{"formula": "Mn substituting for Ni at the Σ7 (321)[1̄11] symmetric tilt grain boundary in CsCl-type NiAl", "case": "one solute atom per 0.92 nm²", "xc": "r²SCAN", "remark": "not checked against measurements", "min E_seg vs. substitutional solute in bulk NiAl (E_seg < 0: segregation favored) [eV]": -0.56}